First-principles data

* NbSe2 [Cm], Sb substituting for Se (site 2 of 2), 1 in 24: r²SCAN+D3(BJ) substitution energy 1.86 eV